Computed values

crystal	symmetry	system	theory	remark	result
Al₂Te₅ (aluminum telluride)	I4/m	-	r²SCAN+rVV10	-	E_form -0.39 eV/atom
W₂Mo₂P₃Te₂	R3m	spin-orbit: if heavy	the bands' velocities (r²SCAN, with PBEsol's spin-orbit correction)	-	ħω_p (r2SCAN, incl. any SOC correction) 2.95 eV
ZnIn₂S₄ (zinc indium sulfide)	R3m	-	a photodiode's simulation (drift-diffusion, with HSE06's gap and carriers and r²SCAN+rVV10's spectrum)	-	PD bandwidth 6.21 GHz; η × f_3dB 3.20 GHz; J_sat 2473.2 A/cm²; quantum efficiency under 940 nm illumination 52 %
SiS₂	I4₁22	-	hybrid DFT (HSE06)	-	calculated electronic band gap 3.60 eV
intermetallic Rh₃AlBi₂	P-62m	-	DFT (r2SCAN)	-	atomic volume 20.1 Å3/atom
Bi₂PTe₃IBr₂	Cm	(1 3 2) face	r²SCAN+rVV10	-	surface formation energy 0.39 J m⁻²
Pt2Au4Zn	I4/mmm	-	DFT (r2SCAN)	-	atomic volume 16.2 Å3/atom
ThRu4Sb2As10	C2/m	-	DFT (r2SCAN)	-	magnetic moment 0.00 μ_B/atom
LaPSe₄	I4₁/acd	-	hybrid DFT (HSE06)	-	magnetic moment 0.00 μ_B/atom
Mg2HfB6	P6/mmm	-	DFT (r2SCAN)	-	atomic volume 9.8 Å3/atom
Ti₅HgB₈ (titanium mercury boride)	P-6m2	-	DFT (PBEsol)	-	line resistivity at 8 nm linewidth and 300 K (square cross-section) 17.8 μΩ-cm
CuNi6O8	Fm-3m	-	DFT (r2SCAN)	the magnetic order is undecided	magnetic moment 0.07 μ_B/atom
Zn₂SnP₂Te	I-4m2	-	DD-r²SCANH with spin-orbit coupling	-	calculated electronic band gap 1.15 eV
Hg2CdSeS2	Cmc21	-	r²SCAN+rVV10	-	E_form -0.38 eV/atom
intermetallic Ba₂Pt₂Zn	I4/mmm	-	DFT (r2SCAN)	-	hyperbolic window width ΔE 0.20 eV; metric chroma (C*) 5; lightness in CIE L*a*b* colour space 66; a* 5; colour coordinate b* -3; smallest eigenvalue of the plasma frequency tensor 2.92 eV
TlBaTiTaO₆	R3m	-	r²SCANh	-	calculated electronic band gap 2.15 eV